Simulation summary

clean copper (111) versus OH-terminated amorphous HfO₂ (6.7 OH/nm²), initial uptake of methoxo(methyl)bis(methylcyclopentadienyl)hafnium after the inhibitor acetylacetone (enol) (100 Pa; a full layer wherever it stays), precursor supplied at 10 Pa / transition-state theory on optB88-vdW//r²SCAN+rVV10 (no better than guessing on published processes) (remark: r2SCAN+rVV10 missed its lab check on sticking probabilities; first steps on ideal surfaces, not a film's selectivity; one patch of a glass that a learned potential made; the limits are for a further step that takes 1 s or no time; this approach missed its lab check on selectivity; uptake on Cu(111) may be too low; uptake on HfO2 is rough) / lower limit of log10 of the uptake rate on Cu(111) over that on HfO2 (150 °C): 12.0 / lower limit of log10 of the uptake rate on Cu(111) over that on HfO2 (250 °C): 9.9 / lower limit of log10 of the uptake rate on Cu(111) over that on HfO2 (350 °C): 8.4 / upper limit of log10 of the uptake rate on Cu(111) over that on HfO2 (150 °C): 26.1 / upper limit of log10 of the uptake rate on Cu(111) over that on HfO2 (250 °C): 21.4 / upper limit of log10 of the uptake rate on Cu(111) over that on HfO2 (350 °C): 18.2